Within hybrid DFT (HSE06), Cd₃Sn₂Se₂Te₃ [C2/m, monoclinic] (biaxial ε∥ = +0.75%, (001) plane) is found to have a density of states within about 0.2 eV of the Fermi level of 0.036 states/eV per atom, an energy relative to the unstrained cell of 0.704 meV/atom and a mean in-plane stress, positive in tension of 0.527 GPa.